DFT results

With r2SCAN, we obtain for a PtAgBi2(10-10) slab [No. 164] (7.7 Å thin film) an average DOS within approximately ±0.2 eV of the Fermi level of 0.398 states/eV per atom. Calculations on a CaAg2Ga(100) slab [No. 62] (7.7 Å thin film) with MS-B86bl (remark: doubtful) yield an average DOS within approximately ±0.2 eV of the Fermi level of 0.454 states/eV per atom. Calculations on an Y2Pt2In(100) slab [No. 127] (11.5 Å thin film) with WC (remark: doubtful) yield an average DOS within approximately ±0.2 eV of the Fermi level of 0.574 states/eV per atom. Calculations on a film with its surfaces parallel to the (10-11) planes of RuRh (~9 Å slab cut parallel to the {20-21} planes of the hexagonal parent structure) with PBEsol yield an average DOS within approximately ±0.2 eV of the Fermi level of 1.380 states/eV per atom. Calculations on a BaRuIrGe2(100) slab [No. 119] (17.1 Å thin film) with vdW-DF2 yield an average DOS within approximately ±0.2 eV of the Fermi level of 0.476 states/eV per atom. With r2SCAN, we obtain for a Heusler HfPd2Sn(110) slab (4.6 Å thin film) an average DOS within approximately ±0.2 eV of the Fermi level of 0.648 states/eV per atom. Calculations on PtNiZn3 [C2/c] with r2SCAN yield an average DOS within approximately ±0.2 eV of the Fermi level of 0.283 states/eV per atom. Calculations on an iron(0001) slab [No. 166] (7.7 Å thin film) with AM05 yield an average DOS within approximately ±0.2 eV of the Fermi level of 1.474 states/eV per atom, a near-E_F spin polarization of 7.49 % and a largest single-site spin moment (m_max) of 1.278 μ_B. With SOGGA, we obtain for the (11-20) surface of PdCu2Sn2 [P-6m2] (8.8 Å film) (remark: doubtful) an average DOS within approximately ±0.2 eV of the Fermi level of 0.492 states/eV per atom. With r2SCAN, we obtain for the (010) surface of Y5SiSe5 [C2/m] (8.5 Å film) an average DOS within approximately ±0.2 eV of the Fermi level of 0.331 states/eV per atom. With PBEsol, we obtain for a ScHf3C2S2(11-20) slab [No. 156] (6.7 Å thin film) an average DOS within approximately ±0.2 eV of the Fermi level of 0.511 states/eV per atom. With PBEsol, we obtain for the (001) surface of Ru3Rh2CoAl6 [Immm] (6.3 Å film) an average DOS within approximately ±0.2 eV of the Fermi level of 0.727 states/eV per atom. Calculations on FeRhPd [P4/nmm] with PBEsol yield an average DOS within approximately ±0.2 eV of the Fermi level of 1.068 states/eV per atom, a near-E_F spin polarization of 2.18 % and a largest single-site spin moment (m_max) of 2.794 μ_B. Calculations on NbMo [No. 129] with WC yield an average DOS within approximately ±0.2 eV of the Fermi level of 0.631 states/eV per atom. Calculations on the (101) surface of MnRh5In4 [P4/mmm] (6.2 Å film) with HSE06 yield an average DOS within approximately ±0.2 eV of the Fermi level of 0.274 states/eV per atom, a near-E_F spin polarization of -10.61 % and a largest single-site spin moment (m_max) of 4.264 μ_B. With LDA, we obtain for the (100) surface of ZrMnPt2 [I4/mmm] (6.0 Å film) an average DOS within approximately ±0.2 eV of the Fermi level of 1.005 states/eV per atom, a near-E_F spin polarization of -19.46 % and a largest single-site spin moment (m_max) of 4.261 μ_B. With r²SCAN+SOC, we obtain for Mg4AgIn5 [No. 123] an average DOS within approximately ±0.2 eV of the Fermi level of 0.319 states/eV per atom. With HSE03, we obtain for a V3PtN(100) slab [No. 12] (8.8 Å thin film) an average DOS within approximately ±0.2 eV of the Fermi level of 0.694 states/eV per atom. With r2SCAN, we obtain for a Mg3Ge2(100) slab [No. 96] (10.6 Å thin film) an average DOS within approximately ±0.2 eV of the Fermi level of 0.248 states/eV per atom. With HSE06, we obtain for the (10-10) surface of MgYAu2 [P63/mmc] (4.0 Å film) an average DOS within approximately ±0.2 eV of the Fermi level of 0.574 states/eV per atom. Calculations on a Sr2Ir(110) slab [No. 225] (12.6 Å thin film) with HSE06 yield an average DOS within approximately ±0.2 eV of the Fermi level of 0.765 states/eV per atom. With PBEsol, we obtain for EuZnSbF [No. 129] an average DOS within approximately ±0.2 eV of the Fermi level of 2.073 states/eV per atom, a near-E_F spin polarization of 98.74 %, a Voigt–Reuss–Hill shear modulus of 20.41 GPa, a polycrystalline Young's modulus (Hill) of 54.34 GPa, a C11 of 100.1 GPa and a C12 of 35.89 GPa. Calculations on a La3NiIn3Ge2(10-10) slab [No. 189] (12.9 Å thin film) with optPBE-vdW yield an average DOS within approximately ±0.2 eV of the Fermi level of 0.589 states/eV per atom. With PBEsol, we obtain for a CaYPt2(110) slab [No. 225] (9.7 Å thin film) (remark: doubtful) an average DOS within approximately ±0.2 eV of the Fermi level of 0.444 states/eV per atom.